With BEEF-vdW, we obtain for PdZn7 (Fm-3m) a DOS near EF (about ±0.4 eV) of 0.267 states/eV per atom.

With DFT-PBEsol, we obtain for ScNi₃PtAu (#160) a DOS near EF (about ±0.4 eV) of 0.989 states/eV per atom, a Voigt–Reuss–Hill shear modulus of 85.26 GPa, a Young's modulus E in the Hill approximation of 222.8 GPa, a highest Gamma-point phonon wavenumber of the calculated cell of 350.9 cm-1, a Hill-averaged Poisson ratio of 0.307 and a polycrystalline longitudinal elastic wave velocity vl of 4.973 km s⁻¹.

Calculations on Pt₅B₂ (#2) with DFT-r2SCAN yield a DOS near EF (about ±0.4 eV) of 0.360 states/eV per atom.

With DFT-HSE06, we obtain for a Ga substitutional on B (GaB) (site 1 of 2) in TaNbFe₂B₂ (#38) (1 in 10) a DOS near EF (about ±0.4 eV) of 0.252 states/eV per atom, a spin polarisation near the Fermi level of -20.08 %, a total spin moment per cell of 23.12 μB and a largest atomic spin magnetic moment of 3.109 μB.

With BEEF-vdW, we obtain for an Al substitutional on Zn (AlZn) in PtAu₂Zn (#99) (25% Al) a DOS near EF (about ±0.4 eV) of 0.314 states/eV per atom.

With DFT-r2SCAN, we obtain for TiTa₂Ru₅Al₂ (#123) a DOS near EF (about ±0.4 eV) of 0.362 states/eV per atom.

Calculations on a Pd substitutional on Al (PdAl) in Ti₃AlC (#166) (1 in 7) with r2SCAN+rVV10 yield a DOS near EF (about ±0.4 eV) of 0.620 states/eV per atom.

With DFT-r2SCAN, we obtain for neutral antisite Ru on the Nb sublattice (RuNb) (14-fold site) in Nb₃MoRu₂ (#123) (24-atom cell) a DOS near EF (about ±0.4 eV) of 0.780 states/eV per atom.